DFT results

[r²SCAN+rVV10] Mg-V co-doped wurtzite AlN with 25% Mg and 12.5% V on the cation sites, no applied stress, one quasirandom Al₃₀Mg₁₂V₆N₄₈ supercell, lowest-energy route found for polarity inversion of 48 f.u., path unconstrained (remark: not checked against measurements): ferroelectric switching energy barrier = 67.6 meV per formula unit
[DFT (r2SCAN)] ordered Hf₀.₅Zr₀.₅O₂ (No. 7), substitutional carbon on the oxygen site paired with substitutional tungsten on the hafnium site (C_O–W_Hf), 0 charge state, polar o-phase, Hf and Zr ordered on alternate (001) planes, O site with O–Hf = 2.04–2.13 Å (×2) and O–Zr = 2.17 Å (×1): Zr Bader charge (one atom, 3.4 Å from the defect center) = 2.67 e, O Bader charge (one atom, 3.5 Å from the defect center) = -1.32 e, O Bader charge (one atom, 3.6 Å from the defect center) = -1.34 e
[HISS] cubic Y2O3 (Ia-3), F on O's site, net spin 1 μB at charge 0 and 0 μB at charge -1, in a metastable form at charge 0 (remark: it has rearranged away from the named sites; such values missed their lab check): vertical emission energy for radiative capture of an electron by the defect in charge state 0 = 0.23 eV, vertical optical transition energy for electron ionization at q = -1 = 1.96 eV
[LAK on r²SCAN geometries] a-In-Ga-O (cation ratio In:Ga = 1:5), Ga atom (bonded to 4 O; 3.87 Å from the defect) at interstitial H (charge -1; as H on metal; nearest metals Ga at 1.5 Å, In at 2.5 Å, Ga at 2.8 Å, Ga at 2.9 Å and Ga at 3.2 Å) (remark: such values missed their lab check; a learned potential made the glass; usually not the lowest form at this charge): ⁷¹Ga quadrupolar coupling constant C_Q = -24.1 MHz
[hybrid DFT (HSE06)] P42/nmc tetragonal HfO₂, Na on 6.25% of cation sites, compensating O vacancies on 4.69% of O sites, relaxed lattice parameters and positions (zero stress), one Hf₃₀Na₂O₆₁ SQS, no configurational averaging (remark: the same calculation in r2SCAN+rVV10 missed its lab check; the tetragonal cell is distorted, and is tetragonal only on average): mean static dielectric constant at fixed strain = 26.6, lowest principal clamped static permittivity ε^S = 23.0, intermediate principal static dielectric constant at constant strain = 24.2, largest principal static relative permittivity ε^S = 32.6
[r²SCAN+rVV10//rev-vdW-DF2] C–O cleavage step CO(a) → C(a) + O(a) on the Mo(321) facet precovered by CO at a surface density of 9.0 per nm², surface cell area 1.11 nm² (remark: the same calculation in rev-vdW-DF2 missed its lab check on clean surfaces' barriers; the layer has a lower arrangement that the search missed; the surface itself rearranges; counts from the reactant's rearranged layer; the search may have missed a lower arrangement of the layer; any barrier to entering the layer is left out; no saddle was found on the path): E_a,app along the proposed path (gas-phase reactant as reference) = -1.29 eV
[r²SCAN ΔSCF on r²SCAN+rVV10 geometries] clean AlN(101̄0) slab, O atom (bonded to C, and to Al of the surface; O-C 1.33 Å, O-surface Al 1.77 Å; one of 2 alike) of intact adsorbed Mo(CO)6, coverage = 1.08/nm2 (remark: its lab check passed, but had no case like this; a bond of the surface opens): binding energy E_b of the oxygen 1s level with respect to the vacuum level of the surface without adsorbates (calibrated to one measured line) = 535.99 eV
[hybrid DFT (HSE06)] B4 zinc oxide, substitutional silver on the zinc site paired with substitutional aluminum on the zinc site (Ag_Zn–Al_Zn), charge +1, spin 1/2, about C1 symmetry, nucleus: O with 3 Zn at 1.97 to 1.99 Å and 1 Ag at 2.12 Å, 2.12 Å from the atom with the most spin: N_p↑ − N_p↓ in the atom's PAW sphere = 0.234 electrons
[r²SCAN+rVV10] O-deficient orthorhombic Pca2_1 ZrO₂ with uncompensated vacancies on 1.56% of the O sites, (111) film at 0% biaxial strain, Zr32O63 cell, lowest unconstrained path found for polarization reversal in 32 formula units: average volume per cation in the transition-state structure = 33.93 Å³, calculated band-gap energy (at the transition state) = 1.53 eV
[PBEsol on rescaled r²SCAN geometries] zirconium disilicide (No. 63), substrate-free layer, 2.48 nm thick, parallel to the (010) plane, atomic layers: 16, termination: Si on Zr (both faces), unrelaxed first interlayer spacing: 2.14 Å, temperature: 300 K, current direction: [100] (remark: not checked against measurements): ballistic Landauer conductance per unit width at μ − E_F = -0.2 eV = 14.2 G₀/nm, ballistic Landauer conductance per unit width at μ − E_F = -0.1 eV = 13.6 G₀/nm, ballistic Landauer conductance per unit width at μ − E_F = +0.1 eV = 12.1 G₀/nm, ballistic Landauer conductance per unit width at μ − E_F = +0.2 eV = 12.9 G₀/nm
[DFT (PBEsol)] single Cr adatom on Cl-terminated Si(111) (one Cl per surface Si atom) (remark: the same calculation in r2SCAN+rVV10 missed its lab check on metal adatoms; the adatom is metastable, as it's lower once it enters or rearranges the surface): E_ads (vs. isolated atom, negative = bound) = -2.332 eV
[r²SCAN on HSE06 geometries] hexagonal lanthanum oxide (No. 164), substitutional yttrium on the lanthanum site (Y_La), charge -1, spin 1/2, about Cs symmetry, nucleus: Y with 7 O at 2.22 to 2.95 Å, part of the defect, 5.22 Å from the atom with the most spin (remark: hardly checked against measurements for such a metal; the defect's images may have set the spin's place; the isotropic part lacks core polarization): isotropic part of the ⁸⁹Y hyperfine tensor = 3.09 MHz, anisotropic ⁸⁹Y hyperfine parameter b (A∥ = a + 2b) = -0.79 MHz
[PBEsol on r²SCAN geometries] added Zn atom in a-Zr₄₁Si₁₁N₄₈, initially placed in the largest voids and relaxed, averaged over sites (remark: not checked against measurements; a learned potential made the glass; the glass settled further at some sites): dissolution energy relative to bulk Zn = 0.41 eV
[RPBE//rev-vdW-DF2] the reaction AlH(CH3)2* → Al(CH3)2* + H* on Al-terminated γ-TiAl(110) precovered with 8.8 Cl per nm², 1.37 nm² cell (remark: the surface itself rearranges; the layer rearranges into a lower form than its reference; it may split as it lands; the layer has a lower arrangement that the search missed; counts from the reactant's rearranged layer; the top may be too high, as its layer is in a higher form than the reactant's; the search may have missed a lower arrangement of the layer; may include a further rebuilding of the surface; the layer is metastable): E_TS − E_IS, with the adsorbed reactant as initial state = 0.57 eV
[HSE06 on r²SCAN geometries] amorphous In-Zn oxide (In:Zn = 1:3), O atom (bonded to 2 In and 1 Zn; 1.66 Å from the defect) at interstitial H (charge +1; as a hydroxyl; nearest metals Zn at 2.3 Å, Zn at 2.4 Å, In at 2.7 Å, Zn at 2.9 Å and Zn at 3.2 Å) (remark: such values missed their lab check; a learned potential made the glass; includes a lasting rearrangement of the glass): C_Q (e²qQ/h) of ¹⁷O = 2.86 MHz
[TASK on r²SCAN geometries] Si3Ge (P-4m2) with B on 1.04% of the Si sites (3.8×10²⁰ cm⁻³), ordered alloy, periodic array of neutral dopants, site beside 4 Si, at the undoped r2SCAN lattice, site symmetry -42m, no spin-orbit coupling (remark: not checked against measurements; another form is close in energy, and other methods may prefer it): valence band maximum minus Fermi energy for the pristine crystal with an equal number of holes in the rigid-band picture = 0.209 eV, D(E_F) for rigid bands of the pure host at matched hole density = 3e+21 per eV per cm³
[finite-field PBEsol] Ge(110) covered with hydrogen except at the reacting site, those unreacted Ge-H bonds that were held in place (9 per cell) around the step SiH4(g) → SiH3* + H* (at two bonded surface atoms (bare Ge and bare Ge)), cell area 1.4 nm² (remark: not checked against measurements; the product may have lower forms; each bond is taken as a local mode): sum of the infrared intensities of their stretching vibrations after the step, for light polarized along the surface normal = 115 km/mol
[r²SCAN-D4/SMD//B3LYP-D4] splitting of the silicon model compound Si(SiH₃)₃-SiH₃ at the Si-Si bond by the NH₂O⁻ anion in water, associative attack at 1 molar etchant, with 3 more water molecules included explicitly (remark: this method missed its lab check): ΔG‡ at 25 °C (maximum rise in G from the reactants or any prior minimum) = 93.6 kJ mol⁻¹, log10 of the reaction rate per bond in 1/s from the Eyring equation at 25 °C with 1 M etchant = -3.6
[DFT (r2SCAN)] a-In-Zn-O (cation ratio In:Zn = 1:2), Zn atom (bonded to 4 O; 3.99 Å from the defect) at an O vacancy holding one H (charge +1; as H on metal; the missing O was bonded to 2 In and 1 Zn; nearest metals Zn at 1.8 Å, In at 2.0 Å, In at 2.3 Å, In at 3.2 Å and Zn at 3.5 Å) (remark: not checked against measurements; a learned potential made the glass; without the cell's charged background, about 0.2 eV higher per unit of positive charge; with the core hole its sign may differ): ΔE_B(Zn 1s, initial state) with respect to the pristine-film Zn average = -0.08 eV, initial-state ΔBE(Zn 1s) vs. the same atom without the defect = 0.13 eV
[rev-vdW-DF2] dissociation of adsorbed SiH₂Cl₂ into adsorbed SiH₂Cl and Cl on the Mo-covered, Si-terminated Mo₃Si(110) surface (17.7 Mo nm⁻²), surface cell area 1.35 nm² (remark: this method missed its lab check on clean surfaces' barriers; a reactant or product has no intact minimum; it binds differently on the clean surface; further bonds break past the saddle): change in transition-state energy from the clean surface, with both energies relative to the gas = 0.06 eV
[HISS] zinc-blende gallium phosphide (No. 216), substitutional tantalum on the gallium site (Ta_Ga), total magnetization (μB): 2 for q = 0, 1 for q = -1 (remark: the spin is unsure; one charge would lose its carrier to a band; such barriers missed their lab check, and real ones can be far lower): classical e⁻ capture barrier (CCD curve crossing, q_initial = 0) = 0.02 eV, Marcus barrier for electron capture in charge state 0 = 0.02 eV
[HISS] interstitial C near the interface of nitrided SiO2 on the polar faces of 4H-SiC, 1.8 Å into the amorphous SiO2 from interface 1, the Si face, (0001), of 4H-SiC against nitrided SiO2, bonded to 1 C + 1 H at charge +2, bonded to 1 C + 2 Si at charge -2, Fermi level at the VBM of 4H-SiC, against graphite (remark: one site in one model; the defect moves or rebonds away from this site; not checked against measurements): defect formation energy in charge state +1 = -0.67 eV, defect formation energy in charge state 0 = 0.08 eV
[DD-PBE0 on HSE06 geometries] monoclinic hafnium oxide (No. 14), substitutional tin on the hafnium site paired with substitutional tungsten on the hafnium site (Sn_Hf–W_Hf), charge -1, spin 1/2, about C1 symmetry, nucleus: O with 1 W at 2.12 Å, 2 Hf at 2.14 to 2.21 Å and 1 Sn at 2.38 Å, 2.12 Å from the atom with the most spin (remark: this charge is never the stable one; may be spin-contaminated): isotropic hyperfine parameter a for ¹⁷O = 51.7 MHz, anisotropic part b of the ¹⁷O hyperfine interaction (A∥ = a_iso + 2b) = 8.83 MHz, ¹⁷O nuclear quadrupole coupling e²Qq/h = -1.63 MHz, spin-up minus spin-down electron count in the atom's Voronoi cell = -0.023 electrons
[transition-state theory on PBE0-D3(BJ)] gas-phase reaction GaMe2(NiPr2) → GaHMe2 + iPrN=CMe2 (remark: not checked against measurements): base-10 logarithm of the high-pressure limiting rate constant (in s⁻¹) at 200 °C = -1.6, base-10 logarithm of the high-pressure limiting rate constant (in s⁻¹) at 300 °C = 1.0, base-10 logarithm of the high-pressure limiting rate constant (in s⁻¹) at 400 °C = 2.9
[rev-vdW-DF2] Al(CH₃CH(CH₂)CH₃)Cl₂ adsorbate on the Al-terminated ZrAl₃(110) surface (D0₂₃ structure) (remark: this method missed its lab check on binding energies): adsorption Gibbs free energy ΔG_ads(T, p) at T = 200 °C and p = 10 Pa, harmonic approximation = -0.70 eV, adsorption Gibbs free energy ΔG_ads(T, p) at T = 300 °C and p = 10 Pa, harmonic approximation = -0.42 eV, adsorption Gibbs free energy ΔG_ads(T, p) at T = 400 °C and p = 10 Pa, harmonic approximation = -0.14 eV
[harmonic transition-state theory on RPBE//rev-vdW-DF2] reaction Ni(dmap)2* → Ni(CH3N(CH3)CH2C(CH3)O)(dmap)* + H* on Al-terminated NiAl(100), dmap: 1-dimethylamino-2-propoxide (remark: a bond is so stretched that an adsorbate may be little more than its pieces; the barrier may be too low, as DFT didn't follow the whole path): log10 k_f(200 °C) in s⁻¹ = 1.5, log10 k_f(300 °C) in s⁻¹ = 3.5, log10 k_f(400 °C) in s⁻¹ = 5.0
[DD-RSH-CAM] alpha-quartz germanium dioxide (No. 152), substitutional copper on the germanium site (Cu_Ge) (remark: this charge state isn't settled): nearest-neighbour Cu–O distance, charge state +5 = 1.78 Å, displacement of Cu from the lattice site in charge state +5 = 1.72 Å, nearest-neighbour Cu–O distance, charge state +4 = 1.93 Å, displacement of Cu from the lattice site in charge state +4 = 2.41 Å
[ωB97X-D3(BJ)] the gas-phase protolysis Ti(CH3)Cl3 + HCOOH → Ti(HCOO)(CH3)Cl2 + HCl: bond length r(Ti–Cl) (reactant 1, reacting bond) = 2.17 Å, BO_Mayer(Ti–Cl) of the reacting bond in reactant 1 = 1.15, Ti partial charge in the first reactant (Hirshfeld scheme) = 0.45 e, H–O bond length (reacting bond, second reactant) = 0.97 Å, Mayer's bond order for the reacting hydrogen-oxygen bond in the second-listed reactant = 0.95
[hybrid DFT (HSE06)] beta-silicon nitride, substitutional magnesium on the silicon site paired with the oxygen interstitial (Mg_Si–Oᵢ), charge -1, spin 1/2, about Cs symmetry, nucleus: N with 1 O at 1.34 Å, 2 Si at 1.79 Å and 1 Mg at 2.22 Å, 1.34 Å from the atom with the most spin: N_p↑ − N_p↓ in the atom's PAW sphere = 0.170 electrons
[r²SCAN+rVV10] initially clean Rh(100) after adsorption of 13.9 Br atoms per nm², reaction 1/2 Br2(g) → Br(surface), 1.15 nm² surface cell (remark: this method missed its lab check; a rebuilt layer, which a real surface needn't reach; its electronic state is in doubt): coverage-averaged reaction energy, 0 → this coverage = -1.50 eV, coverage-averaged reaction energy, 10.5 nm⁻² → this coverage = -0.58 eV
[r²SCAN+rVV10] a free-standing (100) film of 6 cation layers cut from polar orthorhombic (Pca21) Hf0.5Zr0.5O2, polar axis c, Hf and Zr in alternate planes, 1×2 cell, bare, doped with 1 Be for Hf and 1 O vacancy per 51 Å² cell, dopants in the outermost cation layer at the face with the lower vacuum level before doping (remark: not checked against measurements): mean CN_eff(Be) = 3.4, average bond length d_avg at the Be site = 1.648 Å, average q_Bader(Be) = 1.74 e, nearest oxygen vacancy–beryllium distance = 3.18 Å, average bond vector change in regions remote from the dopants = 0.01 Å
[LAK on r²SCAN geometries] crystalline GaAs (F-43m) containing 6.25 Zr_Ga impurities per hundred Ga sites (1.4×10²¹ cm⁻³), periodic charge-neutral doping, pristine r2SCAN lattice constants, SOC not included (remark: not checked against measurements; one dopant per cell can't show mixed charge states): number of delocalized host-band carriers per dopant atom = 0.00